Calculated properties

Calculations on a vacancy on the gallium sublattice in IGZO in P2/m, No. 10 (Ga and Zn ordered in rows, charge -2, spin 1/2, about Cs symmetry, nucleus: In with 6 O at 2.10 to 2.25 Å, 3.49 Å from the atom with the most spin) with HSE06 (remark: this charge is never the stable one; a lower, rearranged state exists; the state is in doubt; the isotropic part lacks core polarization) yield a principal ¹¹⁵In hyperfine coupling constant of smallest magnitude of -3.86 MHz, a principal ¹¹⁵In hyperfine coupling constant of intermediate magnitude of -4.47 MHz and a principal ¹¹⁵In hyperfine coupling constant of largest magnitude of -4.77 MHz.
With HSE06, we obtain for a lithium dopant on an indium site in cubic indium oxide (charge -1, spin 1/2, on the In site with 6 O at a mean 2.19 Å, about C1 symmetry, nucleus: In with 6 O at 2.09 to 2.28 Å, 2.28 Å from the atom with the most spin) (remark: this charge is never the stable one; the isotropic part lacks core polarization) a principal ¹¹⁵In hyperfine coupling constant of smallest magnitude of -53.7 MHz, a principal ¹¹⁵In hyperfine coupling constant of intermediate magnitude of -55.4 MHz and a principal ¹¹⁵In hyperfine coupling constant of largest magnitude of -60.5 MHz.